Computed values

When cubic TiSiO₄ (space group F-43m) is calculated with optB88-vdW (remark: doubtful), the electron effective mass is 3.48 m0.

When tetragonal GeSi₅N₈ (space group I-4) (ε_biax = +1.5% in the (100) plane) is calculated with optB88-vdW, the electron effective mass is 0.70 m0.

We ran RPBE on rhombohedral AlIn₃O₆ (space group R3) and found that its electron effective mass is 0.23 m0.

When monoclinic HfTiCl₈ (space group P2) is calculated with LDA (remark: doubtful), the electron effective mass is 4.46 m0.

We ran LDA on rhombohedral TlSbO₃ (space group R-3) (remark: doubtful: it relaxed to a cell whose proportions differ from the given one's by over 8%) and found that its electron effective mass is 1.61 m0.

We ran PBE on a two-dimensional crystal of Ga₃N₃H₂ and found that its electron effective mass is 0.51 m0.

We ran PBE+D3 on rhombohedral PbHgS₂ (space group R3m) and found that its electron effective mass is 0.22 m0.

We ran PBE on orthorhombic Pb₂OF₂ (space group Cmmm) and found that its electron effective mass is 0.20 m0.

We ran GFN1-xTB (tight binding) on orthorhombic NbW₂ReS₈ (space group Pmm2) ([001] axis strained uniaxially by +0.8%) (remark: doubtful: it relaxed to a cell whose proportions differ from the given one's by over 8%) and found that its electron effective mass is 2.07 m0.

When monoclinic Ga₅AlN₆ (space group Cm) is calculated with PBE, the electron effective mass is 0.18 m0.

We ran WC on cubic Ca₂AuN (space group Fm-3m) (2.5 GPa) (remark: doubtful: the gap is so narrow that the bands may be inverted) and found that its electron effective mass is 0.14 m0.

When Ga7Te10 (space group R32) (at 8 GPa) is calculated with PBEsol, the electron effective mass is 0.26 m0.

We ran revPBE on a two-dimensional crystal of SnPbSSe (+0.75% equibiaxial in-plane strain) and found that its electron effective mass is 0.18 m0.

When rhombohedral ScBi₂AlO₆ (space group R-3) is calculated with PBE (remark: doubtful), the electron effective mass is 0.53 m0.

When monoclinic W₄S₅Se₃ (space group Cm) ([001] axis strained uniaxially by +0.5%) is calculated with PBE+D3(BJ) (remark: doubtful), the electron effective mass is 0.51 m0.

When tetragonal ZnIn₂Te₄ (space group I-4) (1.5 GPa) is calculated with PBE+D3(BJ) (remark: doubtful), the electron effective mass is 0.09 m0.